First-principles data

With r²SCAN, we obtain for Ti3Fe4Ge4 (Immm, orthorhombic) a nearest neighbours (Fe–Ge) of 2.35 Å and a nearest neighbours (Ti–Ge) of 2.71 Å.
Calculations on Ti2Pt9Cu (P4/mmm, tetragonal) with r²SCAN yield a nearest neighbours (Ti–Pt) of 2.68 Å, a nearest neighbours (Pt–Pt) of 2.75 Å and a nearest neighbours (Pt–Cu) of 2.76 Å.
Calculations on La5Rh4 (Pnma) with r²SCAN yield a nearest neighbours (La–Rh) of 2.68 Å and a nearest neighbours (Rh–Rh) of 2.76 Å.
With r²SCAN, we obtain for Ti8FeNi3 (P4/mmm, tetragonal) a nearest neighbours (Ti–Fe) of 2.56 Å and a nearest neighbours (Ti–Ni) of 2.60 Å.
Calculations on CsCeTe2 (R-3m, rhombohedral) with r2SCAN+rVV10 yield a nearest neighbours (Ce–Te) of 3.22 Å and a nearest neighbours (Cs–Te) of 3.81 Å.
Calculations on TlCuScCl6 (C2, monoclinic) with r2SCAN+rVV10 yield a nearest neighbours (Cu–Cl) of 2.29 Å, a nearest neighbours (Sc–Cl) of 2.41 Å and a nearest neighbours (Tl–Cl) of 3.11 Å.
Calculations on HoYCu2O4 (P-3m1, trigonal) with r²SCAN yield a nearest neighbours (Cu–O) of 1.81 Å, a nearest neighbours (Ho–O) of 2.27 Å and a nearest neighbours (Y–O) of 2.28 Å.
With r2SCAN+rVV10, we obtain for NiVTe5 (Cmcm, orthorhombic) a nearest neighbours (Ni–Te) of 2.54 Å and a nearest neighbours (V–Te) of 2.73 Å.
With r²SCAN, we obtain for PdCu2Zn5 (I4/mmm, tetragonal) a nearest neighbours (Cu–Zn) of 2.53 Å, a nearest neighbours (Pd–Zn) of 2.68 Å and a nearest neighbours (Zn–Zn) of 2.68 Å.
Calculations on Na3AcBi2Se6 (C2/m, monoclinic) with r2SCAN+rVV10 yield a nearest neighbours (Bi–Se) of 2.95 Å, a nearest neighbours (Na–Se) of 2.95 Å and a nearest neighbours (Ac–Se) of 3.08 Å.
With r2SCAN+U, we obtain for NaMn2Mo2O10H3 (C2/m) a nearest neighbours (O–H) of 0.98 Å, a nearest neighbours (Mo–O) of 1.74 Å, a nearest neighbours (Mn–O) of 2.16 Å and a nearest neighbours (Na–O) of 2.49 Å.
Calculations on Ce3Sn7 (Cmmm, orthorhombic) with r²SCAN yield a nearest neighbours (Sn–Sn) of 3.01 Å and a nearest neighbours (Ce–Sn) of 3.25 Å.
Calculations on La2NiTe (R-3m) with r2SCAN+rVV10 yield a nearest neighbours (La–Ni) of 2.92 Å and a nearest neighbours (La–Te) of 3.29 Å.
With r²SCAN, we obtain for Sr2CdZn4Sn3 (P-4m2) a nearest neighbours (Zn–Sn) of 2.64 Å, a nearest neighbours (Cd–Zn) of 2.77 Å and a nearest neighbours (Sr–Sn) of 3.45 Å.
Calculations on Nd6TcO12 (R-3, rhombohedral) with r²SCAN yield a nearest neighbours (Tc–O) of 1.95 Å and a nearest neighbours (Nd–O) of 2.29 Å.
Calculations on Sc3Pd2Ga4 (C2/m, monoclinic) with r²SCAN yield a nearest neighbours (Pd–Ga) of 2.53 Å and a nearest neighbours (Sc–Ga) of 2.80 Å.
Calculations on La6CoPt2 (P21/c, monoclinic) with r²SCAN yield a nearest neighbours (La–Co) of 2.62 Å and a nearest neighbours (La–Pt) of 2.95 Å.
Calculations on Co2Ni3Pd (R-3m) with r²SCAN yield a nearest neighbours (Co–Ni) of 2.48 Å and a nearest neighbours (Ni–Pd) of 2.52 Å.
With r2SCAN+U+rVV10, we obtain for CoHfBr6 (P-31c, trigonal) a nearest neighbours (Co–Br) of 2.61 Å and a nearest neighbours (Hf–Br) of 2.61 Å.
Calculations on InHfTaO6 (P-31c, trigonal) with r²SCAN yield a nearest neighbours (Ta–O) of 1.99 Å, a nearest neighbours (Hf–O) of 2.08 Å and a nearest neighbours (In–O) of 2.21 Å.
Calculations on Ag2CuTaS4 (Pmn21, orthorhombic) with r²SCAN yield a nearest neighbours (Cu–S) of 2.28 Å, a nearest neighbours (Ta–S) of 2.28 Å and a nearest neighbours (Ag–S) of 2.51 Å.
With r²SCAN, we obtain for Ta2Cu3Ge (P63/mmc, hexagonal) a nearest neighbours (Cu–Cu) of 2.38 Å, a nearest neighbours (Cu–Ge) of 2.46 Å and a nearest neighbours (Ta–Cu) of 2.83 Å.
Calculations on CeMg12 (I4/mmm, tetragonal) with r²SCAN yield a nearest neighbours (Mg–Mg) of 2.95 Å and a nearest neighbours (Ce–Mg) of 3.63 Å.
With r2SCAN+rVV10, we obtain for K3LuP2 (Ibam, orthorhombic) a nearest neighbours (Lu–P) of 2.68 Å and a nearest neighbours (K–P) of 3.22 Å.